InGaZnO₄ in a low-density amorphous state at 5.24 g/cm³, In atom (neighbours O at 2.06, 2.10, 2.13, 2.18 and 2.29 Å; H at 2.18 Å; nearest metal Zn at 3.16 Å; 2.18 Å from the defect) at interstitial H (charge 0; as H on metal; nearest metals Zn at 1.7 Å, In at 2.2 Å, Zn at 2.5 Å, Ga at 2.8 Å and In at 3.1 Å)
functional: LAK on r2SCAN geometries
remark: a learned potential made the glass; the structure isn't a minimum in HSE06; the isotropic part lacks core polarization; this form is never the stable one in HSE06
a_iso(¹¹⁵In): -103 MHz
¹¹⁵In hyperfine interaction along the principal axis of weakest coupling: -87.0 MHz
principal value of A(¹¹⁵In) with the second-largest magnitude: -110 MHz
largest-magnitude eigenvalue of the In-115 hyperfine matrix: -114 MHz